DFT results

compound	case	functional	remark	ΔE_B(B 1s) relative to the perfect crystal [eV]	initial-state B 1s binding-energy shift with respect to the pristine crystal [eV]	final-state contribution to the B 1s core-level shift relative to the perfect crystal [eV]
c-BN	(Hᵢ + Mg_B) complex, charge -2, atom: B with 1 H at 1.16 Å and 3 N at 1.52 to 1.58 Å, 1.2 Å from the defect	r2SCAN ΔSCF	such values missed their lab check, which had only other elements	-2.52	-2.24	-0.28